We ran revTPSS on a two-dimensional (2D) nanosheet of Bi1 Sb3 Se1 Te5 (remark: doubtful) and found that its ionization potential is 5.12 eV. When the (110) surface of K2NaIrH6 in Fm-3m (5.7 Å film) is calculated with DFT-r2SCAN, the ionization potential is 4.04 eV.